Computed values

According to DFT-LDA, a rutile-type TiO2–SnO2 superlattice with (101) interfaces (1/3 cation-layer stacking, stress-free) (remark: not checked against measurements) has a total energy minus that of 0.25 rutile TiO2 and 0.75 rutile SnO2 combined of 73.2 meV per formula unit.